Computed values

Calculations on Al5Cu4Mn in P4/mmm with DFT-PBEsol yield a magnetic moment per atom of 0.10 Bohr magnetons per atom.

With PET-OMAD-S (machine-learned potential), we obtain for O6PtSnSr2 in Fm-3m (remark: without LO-TO splitting) a top zone-centre optical mode of 830 cm-1.